Within r²SCAN+rVV10, La4Sb2Te [I-42d] is found to have a formation energy from the elements of -1.42 eV per atom. Within HSE06 with spin-orbit coupling where it matters, at 300 K, stannite Cu<sub>2</sub>HgGeTe<sub>4</sub> [I-42m, no. 121] is found to have a m*<sub>DOS</sub>,e (HSE06) of 0.19 mₑ. HfCu<sub>2</sub> [P6/mmm, no. 191] was studied in r²SCAN, where its mean atomic volume equals 14.8 Å³ per atom. a (001)-oriented CaLaGa<sub>3</sub>OS<sub>6</sub> surface [P2<sub>1</sub>, no. 4] was studied in r²SCAN+rVV10, where its γ<sub>surf</sub> equals 0.81 J m-2. Bi<sub>4</sub>MgO<sub>9</sub> [P2/c, no. 13] was studied in a photodiode's simulation (drift-diffusion, with HSE06's gap and AMSET on r²SCAN's bands), where its bandwidth (BW) as a photodiode equals 1.17 GHz, its efficiency-bandwidth product equals 1.17 GHz, its J<sub>sat</sub> equals 157.1 A/cm² and its quantum efficiency under 355 nm illumination equals 100 %. Within HSE, defect chalcopyrite ZnAl<sub>2</sub>Te<sub>4</sub> is found to have a calculated minimum vertical gap between the valence and conduction bands of 2.53 eV. Within HSE, KZnAs [P6<sub>3</sub>/mmc, no. 194] is found to have a calculated energy band gap of 1.16 eV. Within an independent-particle absorption spectrum (r²SCAN+rVV10, shifted to G0W0's gap), MgGeAs<sub>2</sub> [I-42d, no. 122] is found to have an E(α = 1 μm⁻¹) of 1.96 eV, a zero-frequency birefringence at the independent-particle level of 0.062, a variation of the optical absorption onset with polarisation of 0.22 eV, an independent-particle refractive index in the long-wavelength limit of 3.06, an independent-particle electronic dielectric constant of 9.39 and a calculated absorption onset relative to the band gap of 0.19 eV.